Computed values

We ran r²SCAN on In3Al2P4Sb (Imm2) (+1.6% uniaxial strain along [100], other dimensions held) and found that its E_strained − E_unstrained is 2.500 meV/atom and its uniaxial stress (+ tensile, − compressive) is 1.963 GPa.

When SrCaY2Au4Zn4 (C2/m) (+1.2% biaxial strain in the (001) plane) is calculated with HSE06, the E_strained − E_unstrained is 1.827 meV/atom and the average in-plane stress (tensile positive) is 1.106 GPa.

When ZnSiSb2 (I-42d) (+1% biaxial strain in the (100) plane, other dimensions held) is calculated with r²SCAN, the E_strained − E_unstrained is 2.200 meV/atom and the average in-plane stress (tensile positive) is 1.250 GPa.

We ran PET-OMAD-S (machine-learned potential) on Ca2SnTe3 (Immm) (-2% uniaxial strain along [010]) and found that its E_strained − E_unstrained is 4.432 meV/atom and its uniaxial stress (+ tensile, − compressive) is -2.348 GPa.

We ran rSCAN on AlPS4 (I-4) (+0.5% biaxial strain in the (001) plane) and found that its E_strained − E_unstrained is 0.054 meV/atom and its average in-plane stress (tensile positive) is 0.112 GPa.

When C11b Ti2Pd (-4.5% biaxial strain in the (100) plane, other dimensions held) is calculated with PET-OMat-S (machine-learned potential), the E_strained − E_unstrained is 65.19 meV/atom and the average in-plane stress (tensile positive) is -15.97 GPa.

When Mg4CuGa (I422) (-3% biaxial strain in the (100) plane) is calculated with r²SCAN (remark: doubtful), the E_strained − E_unstrained is 6.352 meV/atom.

We ran HSE06 on Ti2CSi MAX phase (+0.5% biaxial strain in the (0001) plane) and found that its E_strained − E_unstrained is 0.759 meV/atom and its average in-plane stress (tensile positive) is 1.867 GPa.

When chalcopyrite beryllium silicon nitride (I-42d) (-0.75% biaxial strain in the (100) plane) is calculated with PBEsol, the E_strained − E_unstrained is 1.332 meV/atom and the average in-plane stress (tensile positive) is -3.192 GPa.

When BeZnTe2 (P-4m2) (+1.5% uniaxial strain along [001], other dimensions held) is calculated with PBEsol, the E_strained − E_unstrained is 1.176 meV/atom and the uniaxial stress (+ tensile, − compressive) is 1.268 GPa.

When SnSiGe2 (P-4m2) (-2.25% biaxial strain in the (001) plane) is calculated with SCAN, the E_strained − E_unstrained is 10.26 meV/atom and the average in-plane stress (tensile positive) is -3.014 GPa.

When Cu2GeS2Te (Imm2) (+2% uniaxial strain along [010], other dimensions held) is calculated with r2SCAN-L, the E_strained − E_unstrained is 2.216 meV/atom and the uniaxial stress (+ tensile, − compressive) is 2.119 GPa.

We ran mBEEF on NaAl2S3I (Cm) (-0.75% biaxial strain in the (001) plane) (remark: doubtful: the cell may not be fully relaxed) and found that its E_strained − E_unstrained is 0.633 meV/atom and its average in-plane stress (tensile positive) is -0.507 GPa.

We ran PBEsol on lithium orthotantalate (C2/m) (-3% biaxial strain in the (001) plane) and found that its E_strained − E_unstrained is 13.74 meV/atom and its average in-plane stress (tensile positive) is -7.932 GPa.

When InBiTa2O8 (P-1) (+1.6% biaxial strain in the (001) plane, other dimensions held) is calculated with MACE-MPA-0 (machine-learned potential), the E_strained − E_unstrained is 5.357 meV/atom and the average in-plane stress (tensile positive) is 3.836 GPa.

We ran PET-OMAD-S (machine-learned potential) on orthorhombic nickel germanide (+2% uniaxial strain along [001]) and found that its E_strained − E_unstrained is 1.581 meV/atom and its uniaxial stress (+ tensile, − compressive) is 1.882 GPa.